Computed values

Compound, Case, Functional, Remark, Result
amorphous SiO2 surface with an OH density of 4.1 nm⁻², "reaction O-H* + SiH4 → O-SiH3* + H2 (first ligand exchange), surface cell area 1.45 nm²", r2SCAN+rVV10, this method missed its lab check on barriers; one patch of a glass that a learned potential made, "E_a (relative to the adsorbed state) 1.50 eV; TS energy vs. separated reactants 1.17 eV; reverse activation energy from the adsorbed products 2.03 eV; energetic span of the reaction path, desorption included (largest rise from any state to a later one) 1.50 eV"
SiCl3(ads) on Ir(111), -, rev-vdW-DF2, -, q_Bader(ads) 0.34 e; ΔΦ upon adsorption (1 adsorbate per 1.03 nm²) -0.02 eV; harmonic ν_max of the adsorbate 523 1/cm
aminated (001) surface of monoclinic HfO2 with 3.8 bridging NH2 and 3.8 bridging OH groups per nm², "C atom (in C2H3O2; bonded to 3 H and C) of reacted acetic acid (split into C2H3O2 (on Hf) and H (on N)), adsorption density 0.95 nm⁻²", r2SCAN+rVV10, "the surface is metastable, as it has a lower form; other products may be lower", d(C–H) 1.09 angstrom; interatomic distance between bonded C atoms 1.50 angstrom; height h above the top non-H atom of the adsorbate-free slab 1.9 angstrom
C40 VSi2(0001) / 7 atomic planes of N-terminated rock-salt TiN(111) / C40 VSi2(0001) junction, "lowest layer named first, shared in-plane supercell holding 3:7:3 surface cells, peak strain 0.6%, angle between close-packed rows across the lower interface 18°, across the upper 18°", LDA + Landauer transport, the same calculation in r2SCAN missed its lab check on sharp joins of pure metals; an idealized interface; its magnetic state is unsure; a lower structure may exist, specific resistance 5.27 fΩ m²; electron reflection coefficient R (mean) 69.6 %; areal Landauer conductance 0.1320 ×10¹⁵ S/m²
"MeOH adsorbed on fluorinated β-Ga2O3(010), with 2.9 terminal F and 8.7 bridging F per nm²", associative (non-dissociative) adsorption at 0.73 nm⁻², HSE06-D3//r2SCAN+rVV10, "not checked against measurements; the surface is metastable, as it has a lower form", E_ads (negative for stable adsorption) -1.70 eV
phosphosilicate glass (PSG) with P:Si = 1:8 (Si32P4O74 model), "reaction P-O + H2 → P-H + H-O of one molecule with one P-O bond, site selected as typical, P–O distance 1.59 Å, first shell of 4 O for the attacked P and 2 P for the leaving O, P–O–P = 133°", PBE0-D3(BJ) on r2SCAN+rVV10 geometries, the glass is a bond-switching model; the highest of 2 saddles; the H passes by way of another atom; a higher saddle may lie on the way, calculated zone-centre energy gap of the cell at the reaction's saddle point 6.68 eV
InGaZnO4 in the amorphous state, "O atom (bonded to 1 Ga and 2 Zn; to 1 Ga and 3 Zn without the defect; 3.87 Å from the defect) at an O vacancy (charge 0; the missing O was bonded to 1 In, 1 Ga and 2 Zn; nearest metals Ga at 1.7 Å, Zn at 1.8 Å, Zn at 2.3 Å, In at 2.4 Å and Zn at 3.2 Å)", r2SCAN meta-GGA, such values missed their lab check; a learned potential made the glass, nuclear quadrupole coupling constant C_Q of ¹⁷O 5.40 MHz; EFG asymmetry parameter η 0.61
polar Pca2₁ phase of ZrO2 with 3.12 cat.% Sr and compensating vacancies on 1.56% of O sites, "Zr31SrO63 SQS (one configuration), (001) film strained biaxially by 0%, collective polarization reversal, anions crossing the cation planes, Pbcm-mediated", r2SCAN+rVV10, not checked against measurements, "energy barrier for polarization reversal 130.6 meV per formula unit; energy of the switched state referenced to the as-built state, dopants staying on the same sites -0.1 meV per formula unit; switched charge density along c divided by two (P_s) 64.5 μC/cm2"